an N dangling bond bonded to two Si near the interface between nitridated SiO₂ and Si₀.₇₅Ge₀.₂₅(110) coherently strained to Si (0.3 Å into the amorphous SiO2 from interface 2, total charge 0, reaction: N-H + H′2 → N-H′ + HH′) was studied in r2SCAN (remark: one path at one site in one model; the same calculation in HSE06 missed its lab check), where its initial-state energy relative to the isolated neutral passivated site and gas-phase H₂ equals 0.30 eV, its saddle-point energy measured from the neutral passivated site and a gas-phase H₂ molecule at infinite separation equals 3.53 eV and its E_final − [E(isolated neutral passivated site) + E(H₂, gas)] equals 0.30 eV.